orthorhombic Al4CO4 in Cmc2_1, +1% biaxial strain parallel to (001), zero out-of-plane strain | r2SCAN+D3(BJ)-ATM | E_strain: 2.589 meV per atom | mean biaxial stress (tension positive): 3.313 GPa
tetragonal Ni3Sb in I4/mmm | MS-PBEl | near-Fermi-level density of states (DOS, window half-width ≈ 0.2 eV): 0.739 states/eV per atom | ⟨vF⟩: 3.882 10⁵ m/s
V5Ru in Cmmm, -0.75% biaxial strain in the (100) plane | DFT-HSE06 | lowest optical-branch frequency at the BZ center (negative for an imaginary mode): 198.8 cm-1
rhombohedral LaPtZn2 in R3m | MACE-MPA-0 (machine-learned potential) | single-crystal elastic constant C44: 22.15 GPa | ν_VRH: 0.351 | longitudinal sound speed in the polycrystalline material: 3.291 km s⁻¹ | aggregate shear-wave velocity VS: 1.575 km s⁻¹ | ΘD (elastic): 189.6 K
orthorhombic Be2Cd2SeTe3 in Amm2 | DFT-PBEsol | ΔEf: -0.37 eV atom⁻¹
monoclinic Pt10InSn in C2/m | DFT-PBEsol | near-Fermi-level density of states (DOS, window half-width ≈ 0.4 eV): 0.836 states/eV per atom | Hill shear modulus: 56.30 GPa | Young's modulus (Voigt–Reuss–Hill average): 156.9 GPa | maximum zone-centre phonon frequency ω_max of the modelled cell: 192.6 cm-1 | mixing energy relative to Pt5In and Pt5Sn in the C2/m structure: -3.004 meV per atom | ν_VRH: 0.394
cubic CaZnGe in F-43m | MS1 | average volume per atom: 22.2 Å^3/atom
hexagonal Ta4Mo3 in P6/mmm | PET-OMat-S (machine-learned potential) | Hill shear modulus: 71.77 GPa | Young's modulus (Voigt–Reuss–Hill average): 193.2 GPa | single-crystal elastic constant C11: 328.8 GPa | single-crystal elastic constant C12: 142.6 GPa | single-crystal elastic constant C13: 163.2 GPa | single-crystal elastic constant C33: 288.5 GPa
monoclinic Ag2In2Se3Te in C2 | DFT (LDA) (remark: doubtful: it includes the strain energy of another functional's geometry) | ΔEf: -0.28 eV atom⁻¹
rhombohedral RbReCl6 in R-3, (10-10) in-plane biaxial strain of -1% | SevenNet-0 (machine-learned potential) | E_strain: 0.254 meV per atom | mean biaxial stress (tension positive): -0.134 GPa
TaNbSi3C5 in P3m1, at 3 GPa | DFT-PBEsol | room-temperature resistivity: 142.9 μΩ-cm
tetragonal HfV3P2 in I4mm, +1.5% biaxial strain parallel to (110), zero out-of-plane strain | PET-OMAD-S (machine-learned potential) | lowest optical-branch frequency at the BZ center (negative for an imaginary mode): 118.3 cm-1
tetragonal Mg3Zn2O5 in I4/mmm, strained +5.4% in shear between [001] and [100] | MS2 | computed minimum direct band gap: 3.208 eV
hexagonal Zr2N2Te in P6_3/mmc, at 5 GPa | AM05 | near-Fermi-level density of states (DOS, window half-width ≈ 0.2 eV): 0.108 states/eV per atom
rhombohedral SnPt2Se6 in R-3 | HSE06+D3(BJ) | computed E_gap: 0.93 eV
K2BaTa2O7 in I4/mmm | DFT-PBEsol | ΔEf: -2.81 eV atom⁻¹